Calculated properties

At the LDA level, fluorite-type CoSi<sub>2</sub> [Fm-3m] shows a mean density of states in a window of roughly ±0.2 eV centred on E<sub>F</sub> of 0.330 states/eV per atom and a mean magnitude of the group velocity on the Fermi surface of 7.759 10⁵ m/s.